Calculated properties

trigonal GaN3ScY (space group P3m1, #156)
functional: PBEsol
CBM effective mass: 0.35 m_e